Computed values

rock salt niobium carbide [Fm-3m, cubic], biaxially strained by +1.6% in the (110) plane, cell otherwise fixed; WC; near-Fermi-level density of states (DOS, window half-width ≈ 0.2 eV): 0.384 states/eV per atom; ⟨v<sub>F</sub>⟩: 7.752 10⁵ m/s
Al5 Mg1 Sc4 [P4/mmm, tetragonal], -1.5% (001) biaxial strain; r²SCAN+D3(BJ); near-Fermi-level density of states (DOS, window half-width ≈ 0.2 eV): 0.562 states/eV per atom; strain-induced change in total energy: 1.872 meV/atom; mean biaxial stress (tension positive): -0.859 GPa
Al1 C2 Zr5 [P-6m2, hexagonal]; GGA-PBEsol; near-Fermi-level density of states (DOS, window half-width ≈ 0.2 eV): 0.432 states/eV per atom
Sr4AuHg3 [Pmm2]; LDA; near-Fermi-level density of states (DOS, window half-width ≈ 0.2 eV): 0.814 states/eV per atom